Calculated properties

## Sr2Ag3In4Sn [P-4m2]
r2SCAN meta-GGA results
ε2^inter(3 eV): 10
ε2^inter(5 eV): 4.0